Benchmark for FeIr3 (Pm-3m)

Density. Calculations give 19.05 g/cm³ with r2SCAN, 18.93 g/cm³ with PBE and 19.62 g/cm³ with PBEsol. Measurements give 19.3 g/cm³ (chengdeite, X-ray density).

Lattice constant a. Calculations give 3.746 Å with PBEsol and 3.811 Å with r2SCAN. Measurements give 3.792 Å (chengdeite).